Simulation summary

At the DFT-HSE06 level, B19 AuTi (+1.5% equibiaxial strain in (001)) (remark: without LO-TO splitting) shows an ω_max(Γ) of 222 1/cm. At the r2SCAN+D3(BJ) level, MnPbBr2I2 [C2/m] (lattice parameters set to PbCdBr2I2 values) (remark: without LO-TO splitting) shows an ω_max(Γ) of 159 1/cm.